1. tetragonal InBi (indium bismuthide) (space group P4/nmm), Te_Bi center, 1 in every 16 substituted: LDA (remark: doubtful: it includes the strain energy of another functional's geometry) substitution energy E_sub -0.35 eV
2. orthorhombic Ti3NbGe8 (space group C222), Hf_Nb center, 1 in every 4 substituted: optB88-vdW D(E) averaged from about 0.4 eV below to about 0.4 eV above EF 0.341 states/eV per atom
3. monoclinic Mg2MnCl6 (space group C2/m), sheet, N = 2 layers: r2SCAN+rVV10 net magnetization 0.56 μB/atom
4. monoclinic Ir7Rh3 (space group C2/m): r2SCAN lattice parameter along the a axis 13.81 Å, lattice parameter b 3.831 Å, c 5.414 Å, mass density 19.56 g/cc, nearest-neighbor distance averaged over all atoms 2.696 Å, interaxial angle β in the conventional cell 101.3 degrees
5. LaGaTeS (space group Pm): r2SCAN average S nearest-neighbor distance 2.644 Å
6. tetragonal Sn5SSe4(110) surface (space group I4/mmm), 11.8 Å thin film: MS1 (remark: doubtful: it includes the strain energy of another functional's geometry) surface energy γ 0.04 J m⁻²
7. orthorhombic Ga4NP2Sb (space group Pmm2), neutral V_Ga center (next to 2 N), 32-atom host supercell: HSE06 D(E) averaged from about 0.4 eV below to about 0.4 eV above EF 0.077 states/eV per atom
8. tetragonal SrPdP(100) surface (space group I4_1md), 6.3 Å thin film: PBEsol D(E) averaged from about 0.2 eV below to about 0.2 eV above EF 0.707 states/eV per atom
9. triclinic TiV3O8 (space group P1), Fe_V center (site 1 of 3), 1 in every 9 substituted: PBEsol (remark: doubtful: it relaxed to a cell whose proportions differ from the given one's by over 8%) D(E) averaged from about 0.4 eV below to about 0.4 eV above EF 0.476 states/eV per atom, spin polarization P close to the Fermi level 40.14 %, total magnetic moment per cell 10.44 μ_B, maximum local spin moment 3.337 μ_B
10. Mn5Si3-type Y5Si3, As_Si center, 1 in every 12 substituted: r2SCAN lattice parameter along the a axis 8.457 Å, c 6.379 Å, doped-site bond distance d_avg, averaged over the 11 nearest neighbours 3.227 Å, per-atom volume change ΔV/V0 -0.287 %
11. orthorhombic Ta4Co7IrAl4 (space group Immm), near configuration: PBEsol D(E) averaged from about 0.4 eV below to about 0.4 eV above EF 0.632 states/eV per atom, spin polarization P close to the Fermi level -14.75 %, total magnetic moment per cell 13.63 μ_B, maximum local spin moment 1.090 μ_B
12. tetragonal Mo4Al3 (space group I4/mmm), Ga_Al center (next to 8 Al and 6 Mo), 1 in every 15 substituted: r2SCAN+SOC D(E) averaged from about 0.4 eV below to about 0.4 eV above EF 0.492 states/eV per atom